## 4H-SiC (P63mc), B on Si's site next to Mg on Si's site, on the quasi-cubic site of Si and the quasi-cubic site of Si, net spin 2 μB at charge -1 and 1 μB at charge -2
r²SCAN results
remark: the spin is unsure; from an extrapolated curve; such barriers missed their lab check, and real ones can be far lower
classical activation energy for electron capture at charge -1, from the CC diagram: 2.23 eV
hole capture barrier Eb (classical, CCD, initial charge state q = -2): 0.63 eV

## anatase TiO2, Cr substituting for Ti, M_tot = 1 μ_B at q = +1, M_tot = 2 μ_B at q = 0
DD-r2SCAN results
remark: such barriers missed their lab check, and real ones can be far lower
classical activation energy for electron capture at charge +1, from the CC diagram: 0.50 eV
non-radiative electron-capture barrier by Marcus theory, starting from charge state +1: 0.53 eV

## beta-Ga2O3 (C2/m, no. 12), vacancy–S complex (v_Ga–S_O), on the 4-fold O-coordinated Ga site (mean Ga–O 1.84 Å) and the 4-fold Ga-coordinated O site (mean O–Ga 2.01 Å), magnetic moment 1 μB in the +2 charge state and 0 μB in the +1 state, metastable configuration for charges +2 and +1
HISS results
remark: it has rearranged away from the named sites; one charge is never the lowest (negative U); the same atoms are lower as another defect; such barriers missed their lab check, and real ones can be far lower
classical activation energy for electron capture at charge +2, from the CC diagram: 0.44 eV
non-radiative electron-capture barrier by Marcus theory, starting from charge state +2: 0.50 eV

## monoclinic HfO2 (P21/c), Sc on Hf's site next to interstitial Cu, net spin 0 μB at charge 0 and 1 μB at charge -1, in a metastable form at charge 0
r²SCAN results
remark: one charge is never the lowest (negative U); from an extrapolated curve; such barriers missed their lab check, and real ones can be far lower
classical activation energy for electron capture at charge 0, from the CC diagram: 0.14 eV
non-radiative electron-capture barrier by Marcus theory, starting from charge state 0: 0.15 eV

## diamond cubic Si, N–C complex (N_Si–C_Si), M_tot = 1 μ_B at q = 0, M_tot = 0 μ_B at q = -1
DD-r2SCAN results
remark: such barriers missed their lab check, and real ones can be far lower
classical activation energy for electron capture at charge 0, from the CC diagram: 0.64 eV
non-radiative electron-capture barrier by Marcus theory, starting from charge state 0: 0.46 eV
Marcus barrier for hole capture in charge state -1: 0.48 eV

## wurtzite GaN, Ca–B complex (Ca_Ga–B_Ga), M_tot = 1 μ_B at q = 0, M_tot = 0 μ_B at q = -1
HISS results
remark: such barriers missed their lab check, and real ones can be far lower
classical activation energy for electron capture at charge 0, from the CC diagram: 1.00 eV
non-radiative electron-capture barrier by Marcus theory, starting from charge state 0: 0.88 eV
hole capture barrier Eb (classical, CCD, initial charge state q = -1): 0.19 eV
Marcus barrier for hole capture in charge state -1: 0.15 eV

## wurtzite AlN (P63mc, no. 186), vacancy–B complex (v_N–B_Al), M_tot = 1 μ_B at q = 0, M_tot = 0 μ_B at q = -1
HISS results
remark: a lower electronic state was found; one vibration describes it poorly; such barriers missed their lab check, and real ones can be far lower
classical activation energy for electron capture at charge 0, from the CC diagram: 0.03 eV
non-radiative electron-capture barrier by Marcus theory, starting from charge state 0: 0.02 eV
Marcus barrier for hole capture in charge state -1: 1.82 eV

## sapphire (Al2O3), Ni substituting for Al, M_tot = 1 μ_B at q = 0, M_tot = 2 μ_B at q = -1
DD-r2SCAN results
remark: a lower electronic state was found; from an extrapolated curve; such barriers missed their lab check, and real ones can be far lower
hole capture barrier Eb (classical, CCD, initial charge state q = -1): 0.43 eV